Calculated properties

When Te_S in free-standing monolayer 2H-WS2 is calculated with HSE06, the charge state with the lowest formation energy at midgap EF is 0.00 e and the only stable charge state is 0.00 e.
When an adatom of H on free-standing monolayer MoS2 (2H) under 2% biaxial tension is calculated with r²SCAN+rVV10, the charge state with the lowest formation energy at midgap EF is 1 e.
When N_ad on free-standing ML InSe is calculated with dielectric-dependent range-separated hybrid r²SCAN, the charge state with the lowest formation energy at midgap EF is 0.00 e, the most positive stable charge state is 1 e and the minimum stable charge state is -1 e.
When Mn_W–H_ad complex in free-standing monolayer 2H-WSe2 is calculated with r²SCAN+rVV10, the charge state with the lowest formation energy at midgap EF is 0.00 e.
We ran rev-vdW-DF2 on free-standing 2H-MoSe2 monolayer with an adsorbed Sb atom and found that its charge state with the lowest formation energy at midgap EF is 0.00 e.
We ran dielectric-dependent range-separated hybrid r²SCAN on isolated Se adatom on an unsupported 1T-PtSe2 monolayer (remark: a charge is only barely stable) and found that its charge state with the lowest formation energy at midgap EF is 0.00 e, its most positive stable charge state is 1 e and its minimum stable charge state is -1 e.
When germanium on the nitrogen site in freestanding monolayer h-BN is calculated with HSE06, the charge state with the lowest formation energy at midgap EF is 0.00 e, the most positive stable charge state is 1 e and the minimum stable charge state is -1 e.
We ran HSE06 on isolated F adatom on an unsupported 1T-ZrS2 monolayer and found that its charge state with the lowest formation energy at midgap EF is -1 e, its most positive stable charge state is 1 e and its minimum stable charge state is -1 e.
When substitutional defect Te_Se in an unsupported 1T-ZrSe2 sheet one monolayer thick is calculated with r²SCAN+rVV10, the charge state with the lowest formation energy at midgap EF is 0.00 e.
We ran rev-vdW-DF2 on an adatom of H on the S face on free-standing monolayer MoSSe (Janus 2H) and found that its charge state with the lowest formation energy at midgap EF is 1 e.
We ran dielectric-dependent range-separated hybrid r²SCAN on Zr on Mo's site in free-standing monolayer 2H-MoTe2 and found that its charge state with the lowest formation energy at midgap EF is -1 e, its most positive stable charge state is 1 e and its minimum stable charge state is -2 e.
When O_ad on free-standing ML TiS3 is calculated with HSE06 (remark: a further charge may be stable), the charge state with the lowest formation energy at midgap EF is 0.00 e, the most positive stable charge state is 1 e and the minimum stable charge state is 0.00 e.